First-principles data

Crystal; Space group; Case; Theory; Remark; Result
Fe4 Hf1 Pt1; F-43m; neutral antisite Pt on the Fe sublattice (Pt_Fe), 24-atom supercell, elemental reference states; MS-B86bl; doubtful: it includes the strain energy of another functional's geometry; defect formation enthalpy ΔHf -0.96 eV
ordered ZnTe0.25Se0.75; R-3m; -; HSE06+D3; -; "hole effective mass (harmonic mean over directions) 0.405 m_0; enthalpy of mixing ΔH_mix from the R-3m end members ZnTe and ZnSe 6.522 meV atom⁻¹"
SrRuPb2O6; P21/c; (001) surface, 12.4 Å film; HSE06 hybrid DFT; -; net magnetization 0.13 Bohr magnetons per atom
(1 1 0)-oriented Hf1 In4 Pd5 surface; P4/mmm; 4.7 Å thick layer; r2SCAN meta-GGA; -; γ_surf 0.98 J m⁻²
Cl6 K3 Ti1; R-3; -; r2SCAN meta-GGA; -; max. atomic spin moment ms 0.876 Bohr magnetons
Al9 Ti1 W2; Fmmm; -; EAM (force field); -; average volume per atom 16.8 A^3/atom
Si1 Ta1 W1; Pnma; Nb substitutional on Ta (Nb_Ta), 1 out of 8; WC; doubtful: it includes the strain energy of another functional's geometry; substitution energy E_sub -0.14 eV
CaF2-type PtAl2; -; Pd substitutional on Al (Pd_Al), 1 out of 16; PBEsol+DMFT; -; "maximum PM-phase persistent d-shell moment 0.011 Bohr magnetons; max. instantaneous d moment 0.740 Bohr magnetons"
zinc blende InSb; F-43m; Ru substitutional on In (Ru_In), 1 out of 16; GGA-PBEsol; doubtful; substitution energy E_sub 2.05 eV
Cl6 Cs2 Sn1; P-3m1; neutral native Sn interstitial (Sn_i), 27-atom supercell, elemental reference states; r2SCAN+D3(BJ); doubtful: it includes the strain energy of another functional's geometry; defect formation enthalpy ΔHf -0.06 eV
S4 Se4 Sn3 Ta1; P2/m; I substitutional on Se (I_Se) (next to 3 Sn), 1 out of 8; r2SCAN meta-GGA; doubtful: it includes the strain energy of another functional's geometry; substitution energy E_sub 0.30 eV
Ge1 N4 Sn1 Zn2; Pc; -; GGA-PBEsol; -; "hole effective mass (harmonic mean over directions) 0.323 m_0; enthalpy of mixing ΔH_mix from the Pna21 end members ZnGeN2 and ZnSnN2 4.208 meV atom⁻¹"
(1 0 1)-oriented Co1 Ge2 surface; I4/mcm; 7.5 Å thick layer; DFT-LDA; doubtful: it includes the strain energy of another functional's geometry; γ_surf 1.28 J m⁻²
MnFe3; P63/mmc; (0001) surface, 5.8 Å film; GGA-PBEsol; doubtful; E_vac − EF 5.19 eV
B5 Ga2 P6 Sb1; R3m; neutral Ga vacancy (V_Ga) (4-fold site), 42-atom supercell, elemental reference states; DFT-LDA; doubtful: it includes the strain energy of another functional's geometry; defect formation enthalpy ΔHf 2.06 eV
Ba1 Mg1 O5 Y2; Immm; -; mBEEF; doubtful: it includes the strain energy of another functional's geometry; ΔEf -3.46 eV per atom
(1 0 1)-oriented Fe2 Mg1 Sc3 surface; P4/mmm; 11.9 Å thick layer; GGA-PBEsol; -; "DOS within ~0.2 eV of EF 0.853 states/eV per atom; spin polarisation in the vicinity of the Fermi level -29.02 %; max. atomic spin moment ms 2.348 Bohr magnetons"
Cd1 Eu1 Sn1; P63mc; Ga substitutional on Sn (Ga_Sn), 1 out of 12; GGA-PBEsol; -; "unit-cell parameter a 4.865 Å; lattice parameter c 7.606 Å; avg. dopant–NN distance (10 neighbors) 3.155 Å; per-atom volume change ΔV/V0 -0.659 %"
B4 Ir3 Rh3 Sc2; P2/m; Au substitutional on Rh (Au_Rh) (site 1 of 3), 1 out of 6; BEEF-vdW; doubtful: it includes the strain energy of another functional's geometry; substitution energy E_sub 1.92 eV
(11-20)-oriented Cd1 Mg1 Se3 Zn1 surface; P3m1; 4.2 Å thick layer; HSE06 hybrid DFT; -; electron affinity (EA) 3.23 eV
NbZn2Ga; P4/mmm; neutral Ga-on-Nb antisite, 32-atom cell, from the pure elements; GGA-PBEsol; -; defect formation enthalpy ΔHf 2.36 eV
(1 0 0)-oriented K2 Pd1 S2 surface; Immm; 9.0 Å thick layer; r2SCAN meta-GGA; -; "mean NN distance 2.602 Å; film thickness t from the outermost nuclear positions 7.686 Å; minimum distance between any two atoms 2.161 Å"
ilmenite-type ZnGeO3; -; -; SevenNet-0 (machine-learned potential); -; bulk modulus 163 GPa
monoclinic Pt3Si; -; Au substitutional on Si (Au_Si), 1 out of 8; HSE06 hybrid DFT; -; DOS within ~0.4 eV of EF 0.342 states/eV per atom
(1 1 0)-oriented Fe4 Rh1 Ti5 surface; P4/mmm; 8.3 Å thick layer; r2SCAN meta-GGA; doubtful; net magnetization 0.25 Bohr magnetons per atom
Co1 Ti4 Zn3; P4/mmm; -; SOGGA; doubtful: it includes the strain energy of another functional's geometry; ΔEf -0.25 eV per atom
Fr1 Lu1 Se2; R-3m; -; GGA-PBEsol; -; ΔEf -1.63 eV per atom
Hf2 Rh1 Zn1; -; (110) thin film, ~9 Å thick, outermost Rh replaced by Ir; HSEsol; -; computed band-gap energy 0.00 eV
Ba1 Pt2 Y1; P4/mmm; -; MS-PBEl; -; "DOS within ~0.2 eV of EF 0.434 states/eV per atom; average vF 6.081 10⁵ m/s"
S2 Se1 Te1 W2; Cm; -; rev-vdW-DF2; -; hole effective mass (harmonic mean over directions) 0.969 m_0
Mg5Pt3; I4/mcm; (101) surface, 4.7 Å film; HISS; doubtful; DOS within ~0.2 eV of EF 0.323 states/eV per atom
(0 0 1)-oriented Al2 Au5 Zn2 surface; C2/m; 10.4 Å thick layer; PET-OMAD-S (machine-learned potential); -; γ_surf 0.77 J m⁻²